First-principles data

1. MgLaNi2Sb2 (No. 164): DFT (PBEsol) density of electronic states g(E) within roughly 0.2 eV on either side of the Fermi level 0.517 states/eV per atom, G_VRH 44.03 GPa, Young's modulus (Voigt–Reuss–Hill average) 114.5 GPa, c11 179.7 GPa, c12 73.63 GPa, c13 60.47 GPa
2. Cd2SnO4 (No. 12): SevenNet-l3i5+D3(BJ) (machine-learned potential) G_VRH 26.85 GPa, Young's modulus (Voigt–Reuss–Hill average) 73.77 GPa, Voigt-Reuss-Hill Poisson ratio ν_VRH 0.374, longitudinal wave speed c_L in a polycrystal 4.321 km s⁻¹, v_t (polycrystal) 1.941 km s⁻¹, elastic Debye temperature θ_D 273.3 K
3. HfZrMoRh (No. 99), external pressure of 6 GPa: hybrid DFT (HSE06) theoretical band gap 0.00 eV
4. GaSb3As4 (P-3m1), on the lattice of GaAl3As4: hybrid DFT (HSE06) density of electronic states g(E) within roughly 0.2 eV on either side of the Fermi level 0.314 states/eV per atom